DFT results

Task: estimate the r²SCAN with semicore states result for an O atom (bonded to 1 In and 2 Zn at 1.87 to 2.06 Å) in amorphous indium zinc oxide with an atomic In:Zn ratio of 1:1 (defect-free, melt-quenched sample 1) (remark: such values missed their lab check; a learned potential made the glass).
Answer: ¹⁷O quadrupole coupling constant (C_Q) 3.90 MHz

Q: What does harmonic transition-state theory on optB88-vdW//rev-vdW-DF2 give for the reaction Mo((CH3)3CN)2(N(CH3)2)2* → Mo((CH3)3CN)2(N(CH3)2)* + N(CH3)2* on Mo(110) (remark: the same calculation in rev-vdW-DF2 missed its lab check on barriers)?
A: The log10 of the forward rate constant in s⁻¹ at 200 °C is 6.1, the log10 of the forward rate constant in s⁻¹ at 300 °C is 7.4, the log10 of the forward rate constant in s⁻¹ at 400 °C is 8.3, the log10 of the reverse rate constant in s⁻¹ at 300 °C, per site at unit coverages is -2.3 and the log10 γ at 300 °C, γ = reaction probability per gas-surface collision is 0.0.

Task: estimate the ωB97M-V/SMD//B3LYP-D4 result for In–N bond cleavage in In(OH)2(H2O)-NHIn(OH)2(H2O) (a cluster model of InN) by OH⁻ in aqueous solution (extra explicit H2O: 3, etchant: 1 mol/L, reaction type: hydrolysis) (remark: this method missed its lab check; the metal has fewer neighbors than in many solids, so may react far more easily than its film; the metal may hold too few waters; ωB97M-V's barriers on metals are below measured ones; forms with a further bridge, which can be much lower, were left out).
Answer: overall free-energy barrier ΔG‡ (25 °C, largest climb from the reactants or any earlier minimum) 56.7 kJ mol⁻¹ and lg(k/s⁻¹) per bond from Eyring theory at 25 °C and c(etchant) = 1 mol/L 2.9

Q: What does PBEsol on r²SCAN+rVV10 geometries give for anatase TiO2 with 4 F for O and 1 Ti vacancy in 8 formula units (lowest arrangement found, stress-free, space group P2, the ideal anatase cell's axes a ≤ b) (remark: this method missed its lab check)?
A: The electronic contribution to the permittivity along a is 5.45, the high-frequency dielectric constant along b is 5.45 and the electronic (ion-clamped) permittivity along c is 5.16.

Task: estimate the r²SCAN ΔSCF on r²SCAN+rVV10 geometries result for a C atom (bonded to 3 H and C; one of 4 alike) of intact adsorbed Zr(NEtMe)4 on clean (0001) face of Al2O3 in the alpha phase (adsorbed at an areal density of 0.73/nm²) (remark: its lab check passed, but had no case like this).
Answer: C 1s BE (vs. E_vac of the adsorbate-free surface, one-point calibration to experiment) 289.89 eV

Q: What does HSE06 hybrid DFT give for a vacant oxygen site in disilicon dinitride oxide [Cmc2_1] (global-minimum configuration found for each charge state) (remark: not checked against measurements)?
A: The ΔEf (q = 0) at a hydrostatic volume change ΔV/V0 = -1.5% is -122 meV, the ΔEf (q = 0) at a hydrostatic volume change ΔV/V0 = +1.5% is 122 meV, the E_form(ε_biax = -2%) − E_form(ε_biax = 0), (001) plane, q = 0 is -453 meV, the E_form(ε_biax = +2%) − E_form(ε_biax = 0), (001) plane, q = 0 is 403 meV, the change in defect formation energy at -1% strain under uniaxial stress along [100], charge state 0 is -166 meV and the change in defect formation energy at +1% strain under uniaxial stress along [100], charge state 0 is 154 meV.

Q: What does ωB97M-V/SMD//B3LYP-D4 give for the second intermediate in the aqueous cleavage of the Si-N bond of SiF3-N(SiH3)2 (a cluster model of silicon nitride) by F⁻ (3 further explicit waters, etchant at 1 mol/L, associative path; at this point: adduct)?
A: The Wiberg bond index (WBI) for the Si-N bond to the departing group is 0.60, the partial charge on the central Si from IAO population analysis is 1.94 e, the intrinsic atomic orbital (IAO) charge of the departing nitrogen is -1.33 e and the WBI(Si–O, new bond) is 0.35.

Task: estimate the RPBE//r²SCAN+rVV10 result for the reaction Zn* + 2 F* + 2 Al(CH3)3(g) → Zn(CH3)2(g) + 2 AlF(CH3)2(g) at the added Zn atom (originally bonded to 5 F) on ZnF2(110) with one added ZnF2 unit (1.65 nm² surface cell) (remark: r2SCAN+rVV10 missed its lab check on which materials etch).
Answer: overall reaction energy, normalized per atom removed -1.70 eV

Task: estimate the PW6B95-D3(BJ)//ωB97X-D3(BJ) result for the gas-phase reaction Ru(dmbd)(CO)2 + C6H5OH → RuH(OC6H5)(dmbd)(CO)2 (second reactant: a molecular model of a phenolic hydroxyl; surface modeled: an oxidised carbon mask, or a resist; dmbd: 2,3-dimethylbutadiene) (remark: not checked against measurements; part of the path wasn't followed, so the barrier may be higher).
Answer: activation enthalpy at 298 K relative to the separated reactants on the singlet surface 80.7 kJ mol⁻¹

Q: What does RPBE on r²SCAN geometries give for an interstitial cobalt atom in tantalum nitride [P-6m2] (remark: not checked against measurements)?
A: The solution energy of Co relative to bulk Co is 6.33 eV.

Q: What does transition-state theory on PBE0-D3(BJ)//ωB97M-V give for the gas-phase reaction In(OiPr) → InH + Me2CO (remark: not checked against measurements; the saddle lies below the separated products)?
A: The common logarithm of the unimolecular rate coefficient in the high-pressure limit (s⁻¹), 200 °C is -0.1, the common logarithm of the unimolecular rate coefficient in the high-pressure limit (s⁻¹), 300 °C is 2.2 and the common logarithm of the unimolecular rate coefficient in the high-pressure limit (s⁻¹), 400 °C is 3.8.

Q: What does DFT (PBEsol) give for the band of the antisymmetric Si-O stretch of O bonded to two Si (mixed with the bend of OH bonded to Si; one mode per cell) at the reacting site before the step O-H* + O-SiMe2(NMe2)* → (O)2SiMe2* + HNMe2 (earlier: SiMe2(NMe2)2 binds at O-H and loses NMe2 as HNMe2) on amorphous SiO2 surface carrying 4.1 × 10¹⁴ OH/cm² (cell area 1.5 nm²) (remark: not checked against measurements; one small patch, and a learned potential made the glass)?
A: The out-of-plane IR intensity per cell is 210 km/mol.

Q: What does PBE0-D3(BJ) give for the gas-phase reaction AlF3(PMe3) → AlF3 + PMe3 (remark: this method missed its lab check)?
A: The bond dissociation energy at 298 K (as an enthalpy) is 156.4 kJ mol⁻¹ and the ΔS(298 K, 1 bar) for the reaction is 147 J/(mol K).

Q: What does B2GP-PLYP-D3(BJ)//ωB97X-D3(BJ) give for the gas-phase dissociation LaMe2 → LaMe + CH3 (remark: not checked against measurements)?
A: The bond dissociation energy at 0 K is 2.50 eV.

Q: What does LAK + Boltzmann transport with a constant mean free path give for rocksalt scandium monosulfide (DFT-r2SCAN optimised crystal structure) (remark: the same calculation in r2SCAN missed its lab check)?
A: The ordinary Hall coefficient R0 in the weak-field limit at 295 K (negative for electron-like carriers) is -1.76 ×10⁻¹⁰ m³/C.

Task: estimate the HSE06 on r²SCAN geometries result for an In atom (bonded to 5 O; 2.98 Å from the defect) at an O vacancy (charge 0; the missing O was bonded to 3 In; nearest metals In at 1.5 Å, In at 1.9 Å, In at 2.6 Å, In at 3.0 Å and In at 3.5 Å) in amorphous InGaZnO_x (In/Ga/Zn molar ratio 10/1/1) (remark: such values missed their lab check, which had only other elements; a learned potential made the glass).
Answer: ¹¹⁵In quadrupolar coupling constant C_Q 246 MHz